LDA predicts that Ir2PtRhAl2 (space group P4mm) (remark: doubtful) has a density of states within about 0.4 eV of the Fermi level of 0.789 states/eV per atom.